| Crystal | Space group | Method | Calculated bandgap energy [eV] |
|---|---|---|---|
| monoclinic ordered Rb0.5Li0.5MnBr3 | C2/c | r²SCAN+U+rVV10 | 4.12 |